First-principles data

- CH3C(C)CHC(CH3)CHO adsorbate on Ru(0001): optB88-vdW//rev-vdW-DF2 (remark: the same calculation in rev-vdW-DF2 missed its lab check) formation energy (against CH4(g), H2O(g) and H2(g)) 5.10 eV